Computed values

* hydrolysis of the Si–N bond in the silicon nitride cluster model Si(NH₂)F₂-NHSiH₃ by water in aqueous solution, +3 explicit H2O, pure H2O, associative: ωB97M-V/SMD//B3LYP-D4 (remark: this method missed its lab check; in ωB97M-V/SMD it lies below a neighboring minimum, so is no barrier from that side) relative free energy of TS3 (2 H transfers, 25 °C, isolated reactants = 0) 32.2 kJ/mol
* aqueous cleavage of the Si-O bond of Si(CH=CH2)(OH)2-OSiH3 (a cluster model of a low-k film or a silane's monolayer) by HF with H3O⁺, extra explicit H2O: 3, etchant: 1 mol/L, preassociated, mechanism: associative: LC-ωPBE-D3(BJ)/SMD//B3LYP-D4 (remark: this method missed its lab check; in ωB97M-V/SMD it lies below a neighboring minimum, so is no barrier from that side) ΔG(separated reactants → Si-O cleavage TS3) at 25 °C 46.1 kJ/mol
* aqueous cleavage of the Sb-O bond of Sb(OH)2-OSb(OH)2 (a cluster model of the native oxide of a III-V compound of Sb) by HF, microsolvated by 3 extra waters, 1 mol/L etchant, associative route: LC-ωPBE-D3(BJ)/SMD//B3LYP-D4 (remark: this method missed its lab check; no saddle was found, so a constrained structure stands in for it) ΔG(separated reactants → Sb-O cleavage TS3) at 25 °C 8.2 kJ/mol
* nucleophilic cleavage by F⁻ of the Si–N bond in the Si(NH₂)₂F-NH₂ cluster model of Si3N4 in aqueous media, microsolvated by 3 extra waters, 1 mol/L etchant, associative route: ωB97M-V/C-PCM//B3LYP-D4 (remark: this method missed its lab check) G(TS3, Si-F forming) − G(separated reactants) at 25 °C 78.3 kJ/mol, ΔG of adduct intermediate IM4 with respect to the separate reactants at 25 °C 39.2 kJ/mol, relative Gibbs energy of TS4 (Si-N bond breaking, 25 °C, separated reactants set to zero) 37.1 kJ/mol, G_rel of the product complex (25 °C, reference: infinitely separated reactants) -33.5 kJ/mol
* aqueous cleavage of the Si-Si bond of SiF-Si across the dimer of a nine-atom cage cut from Si(100) and capped with H (a cluster model of silicon) by HF, microsolvated by 3 extra waters, 1 mol/L etchant, associative route: ωB97M-V/SMD//B3LYP-D4 (remark: this method missed its lab check; in ωB97M-V/SMD it lies below a neighboring minimum, so is no barrier from that side) ΔG(separated reactants → H-transfer TS3) at 25 °C 53.2 kJ/mol
* nucleophilic cleavage by F⁻ of the Si–N bond in the SiH(OH)₂-NHSiH₃ cluster model of Si3N4 in aqueous media, microsolvated by 3 extra waters, 1 mol/L etchant, associative route: PBE0-D3(BJ)/SMD//B3LYP-D4 (remark: this method missed its lab check; in ωB97M-V/SMD it lies below a neighboring minimum, so is no barrier from that side) TS3 free energy vs. free reactants (H transfer with Si-N bond rupture, 25 °C) 47.8 kJ/mol
* aqueous cleavage of the Si-O bond of Si(OH)2F-OSiH3 (a cluster model of SiO2) by water (helped by acetic acid), microsolvated by 3 extra waters, 1 mol/L etchant, associative route: ωB97M-V/C-PCM//B3LYP-D4 (remark: this method missed its lab check; in ωB97M-V/SMD it lies below a neighboring minimum, so is no barrier from that side) ΔG(separated reactants → H-transfer TS3) at 25 °C 58.0 kJ/mol
* breaking of the silicon–silicon bond in Si(GeH₃)(SiH₃)(OH)-SiH₃ (a molecular model of SiGe) by the F⁻ ion in water, microsolvated by 3 extra waters, 1 mol/L etchant, associative route: LC-ωPBE-D3(BJ)/SMD//B3LYP-D4 (remark: this method missed its lab check; in ωB97M-V/SMD it lies below a neighboring minimum, so is no barrier from that side) ΔG(separated reactants → H-transfer TS3) at 25 °C 71.1 kJ/mol